First-principles data

| compound | case | method | remark | relative energy (polar phase taken as zero) [meV per 10-atom cell] |
|---|---|---|---|---|
| CuYP₂Se₆ (monolayer, CuInP₂S₆-type) | in a form with no polar shift, on the polar form's lattice | r2SCAN+rVV10 | not checked against measurements | 65.16 |